Simulation summary

At the HSE06 level, LiTlCuInS4 (space group I-4, #82) shows a calculated least direct gap of 1.25 eV and a calculated band gap with spin-orbit coupling of 1.26 eV.
According to HSE06, AgZn2IrO4 (space group P-3m1, #164) has a calculated band gap of 1.2 eV.